When an added Ni atom in organosilicate glass (SiCOH), methyl-to-silicon ratio 2:3 (charge 0, mean over cells) is calculated with PBEsol on r2SCAN geometries (remark: not checked against measurements; the glass is a bond-switching model; a saddle is unconfirmed), the energy barrier to migrate 10 Å from the most stable site is 1.24 eV.
When tetragonal (P4mm) PbTiO3(001) sandwiched between RuO2-terminated SrRuO3(001) electrodes under short-circuit conditions (17 cation planes thick, ending in PbO, at -1% biaxial strain, cubic perovskite SrRuO3 strained to fit the film, abrupt single-domain model, planes counted from the interface that the polarization points away from) is calculated with r2SCAN+rVV10 (remark: not checked against measurements), the average Bader charge of the cations in cation plane 13 is 1.43 e, the average Bader charge of the cations in cation plane 14 is 2.30 e, the average Bader charge of the cations in cation plane 15 is 1.43 e, the average Bader charge of the cations in cation plane 16 is 2.29 e and the average Bader charge of the cations in cation plane 17 is 1.42 e.
We ran HSE06 hybrid DFT on the oxygen vacancy complexed with chlorine in the vicinity of the interface of amorphous Al2O3 with bixbyite-type In2O3(001) (2.4 Å into the bixbyite In2O3 from interface 1) (remark: one site in one model; shallow levels aren't counted) and found that its q (stable for all EF in the bixbyite In2O3 gap) is 1 e.
We ran r2SCAN meta-GGA on a Ga atom (bonded to 4 O; 3.92 Å from the defect) at an O vacancy holding one H (charge -1; as H on metal; the missing O was bonded to 1 In, 1 Ga and 2 Zn; nearest metals Zn at 1.8 Å, In at 2.0 Å, Ga at 2.2 Å, Zn at 2.3 Å and In at 3.4 Å) in amorphous InGaZnO4 quenched at 270 K/ps (remark: such values missed their lab check; a learned potential made the glass; it may ionize in a larger cell; metals trap two of the electrons, and in HSE06 such forms are almost never as stable as charge +1; includes a lasting rearrangement of the glass; the sign means little, as η is near 1) and found that its gallium-71 quadrupolar coupling C_Q is -14.5 MHz and its EFG asymmetry parameter η is 0.94.
We ran rev-vdW-DF2//r2SCAN+rVV10 on the reaction Zr(NMe2)4 → C8H23N4Zr* + H* (by C-H scission; Zr(NMe2)4 = tetrakis(dimethylamido)zirconium) at a full inhibitor layer of bis(dimethylamino)dimethylsilane (bound by SiMe2(NMe2)2 → SiC4H12N* + C2H6N*; 1.3 per nm²) on bare (110) face of tungsten (1.48 nm² cell) (remark: not checked against measurements; other bonds change too) and found that its ΔE, separated reactants → adsorbed products is 0.01 eV.
We ran DD-PBE0 on an interstitial O2 molecule in amorphous In-Ga-Zn oxide (In:Ga:Zn = 2:1:1) (at a site beside a void where it rests at charge 0 as a triplet O2 molecule, with O bonded to In at 2.61 Å, and O bonded to Zn at 2.30 Å) (remark: a learned potential made the glass; not checked against measurements, and a related check on crystals missed; one site in one model; includes a lasting rearrangement of the glass) and found that its effective U of the defect is 0.34 eV.
We ran rev-vdW-DF2 on the loss of one F atom from adsorbed IrF6 to the Ir(111) surface, leaving IrF5* and F*, at a fluorine precoverage of 5.8 atoms per nm² (1.03 nm² cell) (remark: this method missed its lab check on clean surfaces' barriers) and found that its forward barrier Ea,fwd, referenced to the adsorbed reactant is 0.29 eV, its transition-state energy relative to the gas-phase reactant is -1.93 eV and its ΔETS relative to the clean surface (gas-phase reference for both) is 0.24 eV.
When the aqueous cleavage of the Si-N bond of Si(NH2)2F-NHSiH3 (a cluster model of silicon nitride) by H2SO4 (3 further explicit waters, etchant at 1 mol/L, its parts already together, associative path) is calculated with LC-ωPBE-D3(BJ)/SMD//B3LYP-D4 (remark: this method missed its lab check; the change with temperature is unreliable; probably overstates the barrier, as another protonated group would leave first; ωB97M-V's Si-N barriers are far below those from measured etch rates), the log10 of the per-bond transition state theory rate in s⁻¹ at 80 °C with 1 M preformed etchant complex is 6.7 and the log10 of the per-bond transition state theory rate in s⁻¹ at 160 °C with 1 M preformed etchant complex is 8.1.
We ran CCSD(T)//ωB97X-D3(BJ) on the SiH3⁺ + In + 2e⁻ fragmentation channel of gas-phase In(SiH3) under electron ionization (remark: not checked against measurements) and found that its thermochemical reaction threshold ΔE(0 K) is 10.12 eV.
When the gas-phase dissociative ionization e⁻ + Si(nPr)(OMe)2 → Si(nPr)(OMe) + OCH3⁺ (rearranged) + 2 e⁻ is calculated with B2GP-PLYP-D3(BJ)//ωB97X-D3(BJ) (remark: not checked against measurements), the thermochemical reaction threshold ΔE(0 K) is 10.59 eV.
We ran transition-state theory on rev-vdW-DF2//r2SCAN+rVV10 on the reaction O-[C3H9Si]* + ZnEt2 → O-ZnEt* + [C3H9Si]Et (ZnEt2 = diethylzinc) at a full inhibitor layer of (dimethylamino)trimethylsilane (bound by SiMe3(NMe2) + H* → SiC3H9* + C2H7N; 2.8 per nm²) on OH-terminated amorphous SiO2 (4.1 OH nm⁻²) (1.45 nm² cell, gas at 10 Pa) (remark: not checked against measurements; one patch of a glass that a learned potential made; the slab has a lower form; with estimated vibrations) and found that its log k (base 10, k in s⁻¹) for the surface reaction from the adsorbed state at 250 °C is -8.8.
We ran HSE06 on r2SCAN geometries on an O atom (bonded to 3 In and 1 Ga; to 2 In and 1 Ga without the defect; 3.08 Å from the defect) at an O vacancy holding one H (charge +1; as H on metal; the missing O was bonded to 2 In and 1 Ga; nearest metals In at 2.0 Å, In at 2.2 Å, Ga at 2.9 Å, In at 3.3 Å and In at 3.9 Å) in amorphous indium gallium zinc oxide with an atomic ratio of In:Ga:Zn = 4:1:1 (remark: such values missed their lab check; a learned potential made the glass; includes a lasting rearrangement of the glass) and found that its ¹⁷O C_Q is -3.44 MHz.